Formula	Case	Functional	Remark	Shortest bond length Zn-F [Å]	Longest bond length Zn-F [Å]	Bond length Zn-O [Å]	Bond length Zn-Cl (to the adsorbate) [Å]
fluorinated wurtzite ZnO(10-10), with 11.9 F per nm²	surface Zn atom (bonded to 3 F and O, and to Cl of the adsorbate; 1.4 Å below the adsorbate-free surface's top heavy atom) beside reacted AlCl3 (split into AlCl2 (on F and O) and Cl (on Zn)), coverage 0.75 per nm²	r2SCAN+rVV10	the surface is metastable, as it has a lower form; other products may be lower	1.93	2.09	2.03	2.29